Computed values

gas-phase reaction Co(acac)3 + HF → CoF(acac)2 + Hacac, acac: acetylacetonato by ωB97M-V//PBE0-D3(BJ) (remark: not checked against measurements; the functionals disagree widely; a ground state's spin is unsure) -> reaction enthalpy at 298 K 102.4 kJ/mol, Gibbs energy of reaction at 298 K and 1 bar 67 kJ/mol, Gibbs energy of reaction at 500 K and 1 bar 43 kJ/mol, Gibbs energy of reaction at 700 K and 1 bar 18 kJ/mol